First-principles data

formula  space group  system  functional  remark  result
WAl5  P6_322  (10-12) surface plane, outer planes as cut: AlW/Al2/AlW/Al2 at depths of 0.0/0.5/1.0/1.5 Å  optB88-vdW//rev-vdW-DF2  not checked against measurements  surface energy per unit area (at mid-range chemical potentials) 2.17 J/m^2
SiF2N(CH3)2 adsorbed on Si-terminated C54-TiSi2(111)  -  -  RPBE//rev-vdW-DF2  the same calculation in rev-vdW-DF2 missed its lab check  formation energy referenced to gas-phase CH4, NH3, SiH4, HF and H2 -0.62 eV